Computed values

According to r2SCAN+rVV10, a Ru atom (in O2Ru; bonded to 2 O, and to 2 Ti of the surface) of reacted RuO4 (split into ORu (on Ti) and 3 × O (on Ti)) on bare Ti(0001) (coverage 0.84 per nm²) (remark: other products may be lower) has a min. Ru-O bond distance of 2.11 Å, a distance from Ru to its farthest bonded O neighbor of 2.15 Å, a shortest Ru(adsorbate)–Ti(surface) bond length of 2.28 Å, a Ru-Ti bond length to surface (max) of 2.30 Å and a height along the surface normal, measured from the adsorbate-free slab's topmost heavy atom of 1.5 Å.